First-principles data

LaBiAl2O6 (#155) ((0001) plane strained biaxially by +2%) was studied in DFT (r2SCAN), where its ΔE vs. the undeformed cell equals 11.95 meV/atom and its average in-plane stress (σxx + σyy)/2 (tensile > 0) equals 8.567 GPa.
Within MACE-MPA-0 (machine-learned potential), Sr2TiIrO6 (#124) is found to have an ω_max(Γ) of the simulation cell of 744.6 cm⁻¹ and an E − E(I4/m ordering) of 15.82 meV/atom.